Sr3Al3N5 [P-1, #2] by G₀W₀@r2SCAN (with r2SCAN's spin-orbit coupling added) => calculated lowest direct energy gap at the G0W0 level including spin–orbit interaction 3.93 eV, calculated G₀W₀+SOC gap difference E_g(direct) − E_g(fundamental) 0.19 eV
Bi2MgHfO6 [R3, #146] by G₀W₀@r2SCAN (with r2SCAN's spin-orbit coupling added) => calculated lowest direct energy gap at the G0W0 level including spin–orbit interaction 4.20 eV, calculated G₀W₀+SOC gap difference E_g(direct) − E_g(fundamental) 0.14 eV
Zn3Se2S [Cc] by G₀W₀@r2SCAN (with r2SCAN's spin-orbit coupling added) => calculated lowest direct energy gap at the G0W0 level including spin–orbit interaction 2.86 eV, calculated G₀W₀+SOC gap difference E_g(direct) − E_g(fundamental) 0.00 eV
Rb3TlAu6Se5 [P-62c] by G₀W₀@r2SCAN (with r2SCAN's spin-orbit coupling added) => calculated lowest direct energy gap at the G0W0 level including spin–orbit interaction 2.61 eV, calculated G₀W₀+SOC gap difference E_g(direct) − E_g(fundamental) 0.06 eV
ZrSnO4 [P2/c, #13] by G₀W₀@r2SCAN (with r2SCAN's spin-orbit coupling added) => calculated lowest direct energy gap at the G0W0 level including spin–orbit interaction 5.88 eV, calculated G₀W₀+SOC gap difference E_g(direct) − E_g(fundamental) 0.11 eV
Ga2GeSe [I-42d] by G₀W₀@r2SCAN (with r2SCAN's spin-orbit coupling added) => calculated lowest direct energy gap at the G0W0 level including spin–orbit interaction 1.23 eV, calculated G₀W₀+SOC gap difference E_g(direct) − E_g(fundamental) 0.00 eV
CdIn2SnP4 [I-42m, #121] by G₀W₀@r2SCAN (with r2SCAN's spin-orbit coupling added) => calculated lowest direct energy gap at the G0W0 level including spin–orbit interaction 1.23 eV, calculated G₀W₀+SOC gap difference E_g(direct) − E_g(fundamental) 0.00 eV
PdP4F12 [I-43m] by G₀W₀@r2SCAN (with r2SCAN's spin-orbit coupling added) => calculated lowest direct energy gap at the G0W0 level including spin–orbit interaction 7.66 eV, calculated G₀W₀+SOC gap difference E_g(direct) − E_g(fundamental) 0.00 eV
ScInTe3 [Cmc21, #36] by G₀W₀@r2SCAN (with r2SCAN's spin-orbit coupling added) => calculated lowest direct energy gap at the G0W0 level including spin–orbit interaction 1.22 eV, calculated G₀W₀+SOC gap difference E_g(direct) − E_g(fundamental) 0.14 eV
In2TeS4 [I4/m] by G₀W₀@r2SCAN (with r2SCAN's spin-orbit coupling added) => calculated lowest direct energy gap at the G0W0 level including spin–orbit interaction 2.92 eV, calculated G₀W₀+SOC gap difference E_g(direct) − E_g(fundamental) 0.21 eV
Cs2Pd3Se4 [Fmmm, #69] by G₀W₀@r2SCAN (with r2SCAN's spin-orbit coupling added) => calculated lowest direct energy gap at the G0W0 level including spin–orbit interaction 2.07 eV, calculated G₀W₀+SOC gap difference E_g(direct) − E_g(fundamental) 0.10 eV
NaTaN2 [I-42d, #122] by G₀W₀@r2SCAN (with r2SCAN's spin-orbit coupling added) => calculated lowest direct energy gap at the G0W0 level including spin–orbit interaction 4.11 eV, calculated G₀W₀+SOC gap difference E_g(direct) − E_g(fundamental) 0.12 eV
MgZn3S4 [P-43m] by G₀W₀@r2SCAN (with r2SCAN's spin-orbit coupling added) => calculated lowest direct energy gap at the G0W0 level including spin–orbit interaction 4.00 eV, calculated G₀W₀+SOC gap difference E_g(direct) − E_g(fundamental) 0.00 eV
Cs3CdTe3 [C2/m, #12] by G₀W₀@r2SCAN (with r2SCAN's spin-orbit coupling added) => calculated lowest direct energy gap at the G0W0 level including spin–orbit interaction 2.38 eV, calculated G₀W₀+SOC gap difference E_g(direct) − E_g(fundamental) 0.04 eV
BaGa2Se4 [Cccm, #66] by G₀W₀@r2SCAN (with r2SCAN's spin-orbit coupling added) => calculated lowest direct energy gap at the G0W0 level including spin–orbit interaction 3.49 eV, calculated G₀W₀+SOC gap difference E_g(direct) − E_g(fundamental) 0.20 eV
niningerite (MgS) by G₀W₀@r2SCAN => calculated lowest direct energy gap at the G0W0 level including spin–orbit interaction 5.72 eV, calculated G₀W₀+SOC gap difference E_g(direct) − E_g(fundamental) 0.94 eV
PbSn(BO3)2 [R-3] by G₀W₀@r2SCAN (with r2SCAN's spin-orbit coupling added) => calculated lowest direct energy gap at the G0W0 level including spin–orbit interaction 6.29 eV, calculated G₀W₀+SOC gap difference E_g(direct) − E_g(fundamental) 0.67 eV
As4S4 [C2/c] by G₀W₀@r2SCAN (with r2SCAN's spin-orbit coupling added) => calculated lowest direct energy gap at the G0W0 level including spin–orbit interaction 3.03 eV, calculated G₀W₀+SOC gap difference E_g(direct) − E_g(fundamental) 0.15 eV
Rb2RuONBr5 [Pnma] by G₀W₀@r2SCAN (with r2SCAN's spin-orbit coupling added) => calculated lowest direct energy gap at the G0W0 level including spin–orbit interaction 3.61 eV, calculated G₀W₀+SOC gap difference E_g(direct) − E_g(fundamental) 0.00 eV
Mg2CdZn2Se5 [Imm2, #44] by G₀W₀@r2SCAN (with r2SCAN's spin-orbit coupling added) => calculated lowest direct energy gap at the G0W0 level including spin–orbit interaction 2.83 eV, calculated G₀W₀+SOC gap difference E_g(direct) − E_g(fundamental) 0.00 eV
MgZn2Se3 [Cc, #9] by G₀W₀@r2SCAN (with r2SCAN's spin-orbit coupling added) => calculated lowest direct energy gap at the G0W0 level including spin–orbit interaction 3.20 eV, calculated G₀W₀+SOC gap difference E_g(direct) − E_g(fundamental) 0.00 eV
LiZnP [F-43m, #216] by G₀W₀@r2SCAN (with r2SCAN's spin-orbit coupling added) => calculated lowest direct energy gap at the G0W0 level including spin–orbit interaction 2.63 eV, calculated G₀W₀+SOC gap difference E_g(direct) − E_g(fundamental) 0.56 eV
ordered Mg0.5Zn0.5Se [Pmn21, #31] by G₀W₀@r2SCAN (with r2SCAN's spin-orbit coupling added) => calculated lowest direct energy gap at the G0W0 level including spin–orbit interaction 3.38 eV, calculated G₀W₀+SOC gap difference E_g(direct) − E_g(fundamental) 0.00 eV
Zn2GeTe4 [I-4, #82] by G₀W₀@r2SCAN (with r2SCAN's spin-orbit coupling added) => calculated lowest direct energy gap at the G0W0 level including spin–orbit interaction 1.11 eV, calculated G₀W₀+SOC gap difference E_g(direct) − E_g(fundamental) 0.16 eV
Be2Sn2As3P [C2] by G₀W₀@r2SCAN (with r2SCAN's spin-orbit coupling added) => calculated lowest direct energy gap at the G0W0 level including spin–orbit interaction 1.64 eV, calculated G₀W₀+SOC gap difference E_g(direct) − E_g(fundamental) 0.15 eV
BeSiAs2 [Pna21] by G₀W₀@r2SCAN (with r2SCAN's spin-orbit coupling added) => calculated lowest direct energy gap at the G0W0 level including spin–orbit interaction 1.95 eV, calculated G₀W₀+SOC gap difference E_g(direct) − E_g(fundamental) 0.24 eV
SrCaAl4O8 [Imm2] by G₀W₀@r2SCAN (with r2SCAN's spin-orbit coupling added) => calculated lowest direct energy gap at the G0W0 level including spin–orbit interaction 7.69 eV, calculated G₀W₀+SOC gap difference E_g(direct) − E_g(fundamental) 0.29 eV
ordered Mg0.5Cd0.5Se [Pna21, #33] by G₀W₀@r2SCAN (with r2SCAN's spin-orbit coupling added) => calculated lowest direct energy gap at the G0W0 level including spin–orbit interaction 3.03 eV, calculated G₀W₀+SOC gap difference E_g(direct) − E_g(fundamental) 0.00 eV
ZrW2O8 [C2/m, #12] by G₀W₀@r2SCAN (with r2SCAN's spin-orbit coupling added) => calculated lowest direct energy gap at the G0W0 level including spin–orbit interaction 5.28 eV, calculated G₀W₀+SOC gap difference E_g(direct) − E_g(fundamental) 0.07 eV
NbBO4 [I-4] by G₀W₀@r2SCAN (with r2SCAN's spin-orbit coupling added) => calculated lowest direct energy gap at the G0W0 level including spin–orbit interaction 7.45 eV, calculated G₀W₀+SOC gap difference E_g(direct) − E_g(fundamental) 0.05 eV
CdAlSbTe [Pmn21] by G₀W₀@r2SCAN (with r2SCAN's spin-orbit coupling added) => calculated lowest direct energy gap at the G0W0 level including spin–orbit interaction 1.83 eV, calculated G₀W₀+SOC gap difference E_g(direct) − E_g(fundamental) 0.00 eV